Task: estimate the r²SCAN result for monoclinic Ca4PdAu in #15.
Answer: 4d-projected electron count per Pd site in the occupied bands 9.7, DOS-weighted average of E − E_F over occupied Pd 4d states -3.05 eV, 5d-projected electron count per Au site in the occupied bands 9.9 and DOS-weighted average of E − E_F over occupied Au 5d states -4.84 eV

Task: estimate the r²SCAN result for orthorhombic CaZrO3 in #62.
Answer: 4d-projected electron count per Zr site in the occupied bands 1.8, zirconium 4d band centre (filled states only, valence band top at zero) -3.00 eV, 2p-projected electron count per O site in the occupied bands 5.1 and oxygen 2p band centre (filled states only, valence band top at zero) -1.91 eV

Q: What does r²SCAN give for TaMo5 in Cmmm?
A: The 5d-projected electron count per Ta site in the occupied bands is 3.9, the DOS-weighted average of E − E_F over occupied Ta 5d states is -2.64 eV, the 4d-projected electron count per Mo site in the occupied bands is 5.2 and the DOS-weighted average of E − E_F over occupied Mo 4d states is -2.76 eV.

Task: estimate the r²SCAN result for monoclinic KHoW2O8.
Answer: 2p-projected electron count per O site in the occupied bands 4.8 and oxygen 2p band centre (filled states only, valence band top at zero) -2.03 eV